According to RPBE, the BaY₂Se₃(10-12) surface (P-3m1, no. 164) has an E_ads of H₂O (RPBE) of -0.47 eV.

At the RPBE level, the (11-21) surface of NiPdSi (P-62m) (slab: large) shows an E_ads of H₂O (RPBE) of -0.25 eV.